compound  space group  method  remark  alloy formation enthalpy from the Fm-3m parent compounds AgBr and KBr [meV/atom]
AgK3Br4  #221  PET-OMAD-S (machine-learned potential)  doubtful: the cell and its end members may not have kept one structure  72.24
AgKBr2  #123  PET-OMAD-S (machine-learned potential)  doubtful: the cell and its end members may not have kept one structure  99.56